formula & symmetry & system & functional & remark & result \\
\hline
quartz (SiO2) & P3221, no. 154 & substitutional F impurity at the O site paired with a substitutional Sn impurity at the Si site, net spin moment: 1 μB for charge 0, 0 μB for charge -1, metastable defect configuration for charge -1 & DFT-r2SCAN & it has rearranged away from the named sites; such energies were too low in their lab check & vertical transition energy for radiative electron capture, initial charge state 0 1.54 eV; vertical optical ionization energy, electron to the conduction band, initial charge state -1 4.08 eV; classical (Franck-Condon) emission energy for radiative hole capture at charge -1 2.53 eV; vertical valence-band-to-defect transition energy, initial charge 0 5.07 eV \\
Mo at the coincidence interface of Ir(111) with N-terminated TiN(111) & - & one solute atom per 1.02 nm², matched at 16:13 surface cells, rotated by 13.9°, TiN strained by 0.8% and 0.8% & DFT-PBEsol & not checked against measurements; an idealized interface, with no sites tried inside the TiN & E_seg,min (from a bulk Ir substitutional site, negative if bound) -1.14 eV \\
amorphous In-Ga-Zn oxide (In:Ga:Zn = 1:1:2) & - & 90 O atoms, defect-free, quenched sample 7 & DFT-r2SCAN & not checked against measurements; a learned potential made the glass & SD over atoms of the O 1s chemical shift (initial state) 0.35 eV; min. O 1s ΔE_B (initial state, vs. mean) -0.83 eV; highest initial-state O 1s core-level shift (CLS) with respect to the atoms' mean binding energy 0.88 eV \\
the reaction N2H4* → NH2NH* + H* on Ru(0001) precovered with 5.9 O per nm² & - & 1.02 nm² cell & harmonic transition-state theory on optB88-vdW//rev-vdW-DF2 & the same calculation in rev-vdW-DF2 missed its lab check on clean surfaces' barriers & 200 °C forward rate constant, log10(k/s⁻¹) 3.5; 300 °C forward rate constant, log10(k/s⁻¹) 5.2; 400 °C forward rate constant, log10(k/s⁻¹) 6.4; log10 k_b (s⁻¹ per site, unit coverages) at 300 °C 3.1 \\
GaAs (F-43m) with Y on 3.12% of the Ga sites (6.9×10²⁰ cm⁻³) & - & periodic array of neutral dopants, at the undoped r2SCAN lattice, no spin-orbit coupling & HSE06 on r2SCAN geometries & not checked against measurements & conduction band velocity normalized to the undoped band's at the level one electron per dopant would reach (corrected for the dopant array's band folding) 0.96; fraction of spectral weight remaining in the unfolded conduction band at the one-electron-per-dopant filling level 90 %; proportion of conduction-band wavefunction weight on Y sites at E_F assuming one electron per dopant 1.5 %; projected weight of the undoped conduction band on the atom to be replaced, at the level one electron per dopant would reach 1.9 % \\
monoclinic ZrO2 & P21/c & Ru on Zr's site, charge 0, spin 1, about C1 symmetry, nucleus: O with 3 Zr at 2.07 to 2.15 Å, 2.8 Å from the atom with the most spin & PBEsol on HSE06 geometries & - & ¹⁷O isotropic hyperfine coupling constant -5.67 MHz; electron–nuclear dipolar coupling constant T for ¹⁷O (A∥ = A_iso + 2T) -2.63 MHz; e²qQ/h for ¹⁷O 1.38 MHz; Voronoi spin population of the atom 0.034 electrons \\
the reaction HCHO* → HCO* + H* on Mo(110) precovered with 1.1 PhMe per nm² & - & 1.75 nm² cell & r2SCAN+rVV10//rev-vdW-DF2 & not checked against measurements & ΔE_rxn (species adsorbed separately) -0.52 eV \\
the reaction Ni(CH2CHCH)(Cp)* → Ni(Cp)* + CH2CHCH* on Ni/Si-terminated NiSi(010) (axes b < a < c) & - & - & harmonic transition-state theory on r2SCAN+rVV10//rev-vdW-DF2 & the same calculation in rev-vdW-DF2 missed its lab check on barriers & log10 k_b (s⁻¹ per site, unit coverages) at 300 °C -1.0 \\
bare W(110) & - & reaction CCTBA → CO* + C11H10Co2O5* (dissociative adsorption), 1.13 nm² cell & r2SCAN+rVV10 & the saddle may be that of another motion & zero-point vibrational energy (ZPVE) correction to the barrier height, measured from the adsorbed state -0.07 eV; zero-point vibrational contribution to the energy of the activated complex, relative to the separated reactants -0.13 eV \\
dissociation of adsorbed Ni(CO)4 into adsorbed Ni(CO)3 and CO on the Al/Ni-terminated NiAl(110) surface bearing 4.3 C2H5 per nm² & - & 0.94 nm² surface supercell & rev-vdW-DF2 & this method missed its lab check on clean surfaces' barriers; the layer rearranges into a higher form than its reference, and a lower one may exist & barrier height from the adsorbed reactant to the transition state 0.13 eV \\
baddeleyite-type HfO2 & - & substitutional Lu impurity at the Hf site paired with a substitutional Sn impurity at the Hf site, charge +1, spin 1, about C1 symmetry, nucleus: Sn with 6 O at 2.00 to 2.14 Å, part of the defect, 4.49 Å from the atom with the most spin & PBEsol on HSE06 geometries & - & Voronoi spin population of the atom -0.004 electrons \\
h-BN & P63/mmc, no. 194 & substitutional Be impurity at the B site paired with a substitutional C impurity at the N site, at the measured lattice, charge 0, spin 1, about C2v symmetry, nucleus: B with 3 N at 1.41 to 1.47 Å, 3.05 Å from the atom with the most spin, mean of 2 alike & r2SCAN on HSE06 geometries & the ground state is unsure; in a test radical the isotropic part was over 25% off the all-electron value & isotropic hyperfine parameter a for ¹¹B -2.19 MHz; A_dip(¹¹B) (A∥ = A_iso + 2A_dip) 0.52 MHz \\
zircon-type HfSiO4 & - & substitutional N impurity at the O site paired with a substitutional N impurity at the O site, charge +1, spin 1/2, about C1 symmetry, nucleus: Hf with 6 O at 2.04 to 2.40 Å and 2 N at 2.14 to 2.25 Å, 2.14 Å from the atom with the most spin & DFT-HSE06 & a lower, rearranged state exists & Voronoi spin population of the atom 0.007 electrons; N_d↑ − N_d↓ in the atom's PAW sphere 0.005 electrons \\
gas-phase dissociative ionization e⁻ + In(NMe2)2 → In(NMe2) + NMe2⁺ (rearranged) + 2 e⁻ & - & - & B2GP-PLYP-D3(BJ)//ωB97X-D3(BJ) & not checked against measurements & 0 K thermochemical threshold energy 6.31 eV \\
amorphous In-Ga-Zn oxide (In:Ga:Zn = 4:1:1) & - & O atom (bonded to 2 In, 1 Ga and 1 Zn; 3.14 Å from the defect) at interstitial H (charge -1; as a hydroxyl; nearest metals Zn at 2.3 Å, In at 2.6 Å, In at 2.6 Å, Zn at 2.9 Å and In at 3.0 Å) & DFT-r2SCAN & such values missed their lab check; a learned potential made the glass; it may ionize in a larger cell; metals trap two of the electrons, and in HSE06 such forms are almost never as stable as charge +1 & ¹⁷O quadrupole coupling C_Q (eQV_zz/h) -1.54 MHz; EFG asymmetry parameter η 0.31 \\
nitrogen vacancy with an added fluorine atom near the interface of Al2O3 deposited on Al0.25Ga0.75N(0001) & - & 1.5 Å from the Al2O3/Ga-face Al0.25Ga0.75N(0001) interface (interface 1), on the Al0.25Ga0.75N side & DFT-HSE06 & one site in one model; not checked against measurements & detachment energy of fluorine as a free atom, with the charge state staying at 0 5.29 eV \\
C1 Hf1 & Fm-3m, no. 225 & zinc impurity atoms dissolved, chemical potentials bounded by the elemental phases or spontaneous vacancy formation, competing compounds not considered & PBEsol on r2SCAN geometries & the same calculation in r2SCAN missed its lab check & activation energy for Hf-vacancy-mediated diffusion at equilibrium under Hf-rich conditions, referenced to the most stable site 14.56 eV; Q (V_C mechanism, equilibrium, Hf-rich, from the most stable site) 3.56 eV; Q (V_Hf mechanism, equilibrium, C-rich, from the most stable site) 10.91 eV; activation energy for C-vacancy-mediated diffusion at equilibrium under C-rich conditions, referenced to the most stable site 4.78 eV \\
parallel two-layer GaSe with the top layer sliding from BccB to CaaC over an AbbA bottom layer & - & compressive normal stress of 8 GPa across the layers, letters run bottom to top, capital letters denote anions & r2SCAN+rVV10 & this method missed its lab check & shear soliton width (Frenkel-Kontorova model) 1.89 nm \\
Ge & Fd-3m & ordered alloy with As on 1 of 16 Ge sites, neutral Ge15As cell of symmetry F-43m, in shear on (111) along [11-2], other stresses relaxed & DFT-r2SCAN & on a k-mesh that may miss the band edges & calculated energy gap between the highest occupied and lowest unoccupied states at 35% shear strain (vanishing if the guest species supplies carriers) 0.00 eV; calculated energy gap between the highest occupied and lowest unoccupied states at 38.5% shear strain (vanishing if the guest species supplies carriers) 0.00 eV; calculated energy gap between the highest occupied and lowest unoccupied states at 42% shear strain (vanishing if the guest species supplies carriers) 0.00 eV \\
near-interface Si dangling bond with three Si back-bonds at Al2O3/Si(001) & - & 0.9 Å into the Si from interface 1, the upper (001) face of Si against Al2O3, total charge +1, reaction: Si-H → bare Si + H in a nearby bond & DFT-r2SCAN & one path at one site in one model; the products have a lower arrangement; only H's modes are counted; the same calculation in HSE06 missed its lab check & zero-point energy correction to the forward activation energy, with hydrogen -0.075 eV; ΔE_ZPE‡ (forward, D) -0.053 eV; ZPE correction to the reverse activation energy (H) -0.082 eV; ΔE_ZPE,rev (D) -0.058 eV; zero-point energy contribution to ΔE of reaction, with hydrogen 0.007 eV; ZPE correction to ΔE_rxn with D in place of H 0.005 eV \\
short-circuited TiN(111)/AlN(0001)/TiN(111) capacitor with a wurtzite film and Ti-terminated electrodes & - & 8 cation planes thick, rock-salt TiN strained to fit the film, abrupt single-domain model, with 1/3 N added for each outermost cation at its top interface, at the bottom electrode & PBEsol on r2SCAN+rVV10 geometries & the same calculation in r2SCAN+rVV10 missed its lab check; includes any change in the interface's bonding & switching-induced shift of the electron injection barrier (P away from minus toward the electrode) -0.29 eV \\
the gas-phase dissociative ionization e⁻ + MgCp(SMe) → MgCp + SMe⁺ (rearranged) + 2 e⁻ & - & - & B2GP-PLYP-D3(BJ)//ωB97X-D3(BJ) & not checked against measurements & 0 K thermochemical threshold energy 11.14 eV \\
amorphous In-Zn oxide (In:Zn = 2:1) & - & O atom (bonded to 3 In and 1 Zn; 3.28 Å from the defect) at an O vacancy holding one H (charge +1; as H on metal; the missing O was bonded to 3 In and 1 Zn; nearest metals Zn at 2.0 Å, In at 2.1 Å, In at 2.2 Å, In at 2.8 Å and In at 3.5 Å) & DFT-r2SCAN & such values missed their lab check; a learned potential made the glass & ¹⁷O quadrupole coupling C_Q (eQV_zz/h) 1.69 MHz; EFG asymmetry parameter η 0.19 \\
RuTi & Pm-3m & Re migration by the vacancy mechanism, on Ti's site, paired with a vacancy of Ti & DFT-r2SCAN & - & Bader atomic charge of rhenium in the transition-state configuration 0.15 e; Re magnetic moment at the saddle point 0.59 μ_B; transition-state relaxation volume 0.5 Å^3; minimum Re-Ru distance at the transition state 2.39 Å \\